Computed values

[r2SCAN+rVV10] AlN in the amorphous state, reaction Al-N + HF → Al-F + H-N of one molecule with one Al-N bond, at one 2.09 Å bond picked for a low transition state, with the attacked Al bonded to 4 N, and the leaving N to 4 Al at angles of 107°, 107° and 130° to the bond, before the molecule comes (remark: a learned potential made the glass): q_Bader(attacked Al) = 2.39 e, Bader charge q(N) of the leaving atom = -2.40 e
[B3LYP-D4/C-PCM with no outer waters] aqueous-phase [Zn(C2H4NO2)(OH)(H2O)3], octahedral, singlet, ligand bound by 1 amine N and 1 carboxyl O; ligand, in any protonation state: glycinate: distance from the Zn center to the coordinated carboxyl oxygen = 2.102 Å, Zn–N(amine) bond length = 2.145 Å, Zn–O(hydroxide) bond distance = 1.956 Å, minimum Zn–O(H2O) bond distance = 2.242 Å, greatest zinc–oxygen bond length to an aqua ligand = 2.285 Å
[r2SCAN on r2SCAN+rVV10 geometries] bare, unpassivated (110) RuAl, reacted Ru(EtCp)2 (split into C14H17Ru (on Al and Ru) and H (on Ru)), coverage 1.00 per nm² (remark: other products may be lower): work function of the adsorbate-covered surface = 3.24 eV
[r2SCAN+rVV10] single W adatom on diamond(111), with one H on each top C atom (remark: this method missed its lab check on metal adatoms; a lower site between the capping atoms may have been missed): adsorption energy relative to the free atom (negative = bound) = -0.403 eV